## a-ZrO2 on a-Al2O3, Zr atom (bonded to 7 O at 2.12 to 2.36 Å; 1.9 Å from the defect's centre; 2.6 Å into the amorphous ZrO2 from the interface) at an O vacancy (charge 0; 4.2 Å into the amorphous ZrO2 from the interface) in a stack
HSE06 hybrid DFT results
remark: one small model of the interface; includes a wider rearrangement of the stack
ground-state intrinsic atomic orbital (IAO) charge on the zirconium atom: 1.33 e

## a-ZrO2 on a-SiO2, Zr atom (bonded to 7 O at 1.97 to 2.55 Å; 2.8 Å from the defect's centre; 2.9 Å into the amorphous ZrO2 from the interface) at interstitial H (charge +1; 4.6 Å into the amorphous ZrO2 from the interface) in a stack
HSE06 hybrid DFT results
remark: one small model of the interface
ground-state intrinsic atomic orbital (IAO) charge on the zirconium atom: 1.57 e

## o-Hf0.5Zr0.5O2(100)/a-SiO2 heterostructure, Zr atom (bonded to 1 N at 1.95 Å and 6 O at 2.12 to 2.37 Å; bonded to the added N; 1.5 Å into the orthorhombic Hf0.5Zr0.5O2 from the interface) at an O vacancy with added N (charge -1; 0.8 Å into the orthorhombic Hf0.5Zr0.5O2 from the interface) in a stack
HSE06 hybrid DFT results
remark: one small model of the interface; the alloy is an ordered stand-in
ground-state intrinsic atomic orbital (IAO) charge on the zirconium atom: 1.43 e